DFT results

r2SCAN gives Sc2VCo3 (R-3m) a plasma energy of 4.3 eV, a root mean square Fermi speed of 0.38 ×10⁶ m/s, a coupling weighted logarithmic mean phonon energy of 23 meV, a coupling weighted root mean square phonon energy of 26 meV, a lambda times mean square phonon energy of 200 meV² and a phonon energy below which half of lambda lies of 25 meV.

r2SCAN+U gives defect antifluorite Li6CoO4 (for T = 600 K) a cubic forces at classical thermal displacements percent of harmonic of 29, a four phonon percent of heat carrying phonons scattering of 13 and a tunnelling percent of conductivity of 32.

r2SCAN predicts that monoclinic dilithium sulfate has a vibrational free energy (50 K) of 94 meV/atom, a vibrational free energy (100 K) of 93 meV/atom, a vibrational free energy (200 K) of 85 meV/atom, a vibrational free energy (298 K) of 72 meV/atom, a vibrational free energy (600 K) of 1 meV/atom and a vibrational free energy (1000 K) of -144 meV/atom.

r2SCAN+U and HSE06 gives trimanganese bis(orthophosphate) (No. 14) a strongest infrared line of 1012 cm-1, a strongest infrared line's intensity of 1725 km/mol, a total infrared intensity of 8550 km/mol and a highest polar longitudinal frequency of 1128 cm-1.

r2SCAN+rVV10 gives InTe (R3m) (at 300 K) a lattice thermal conductivity within one 100 nm grain (a) of 3.8 W/(m K), a lattice thermal conductivity within one 100 nm grain (b) of 3.8 W/(m K) and a lattice thermal conductivity within one 100 nm grain (c) of 0.69 W/(m K).

HSE06 + spin-orbit coupling predicts that n-type carriers in caesium tetrachloroaurate (No. 15) has a Seebeck coefficient at 900 K (doping 1e+18 per cm³) of -759 μV/K, a Seebeck coefficient at 900 K (doping 1e+19 per cm³) of -561 μV/K, a Seebeck coefficient at 900 K (doping 1e+20 per cm³) of -362 μV/K and a Seebeck coefficient at 900 K (doping 1e+21 per cm³) of -160 μV/K.

r2SCAN+U predicts that FePdPt2O6 (No. 65) has a mean phonon frequency (Fe) of 170 cm-1, a mean phonon frequency (Pd) of 219 cm-1, a mean phonon frequency (Pt) of 204 cm-1 and a mean phonon frequency (O) of 522 cm-1.

r2SCAN gives NiMnSe2 (No. 164) (for T = 300 K) a frequency below which heat is carried in 100 nm grains (50%) of 98 cm-1 and a frequency below which heat is carried in 100 nm grains (90%) of 157 cm-1.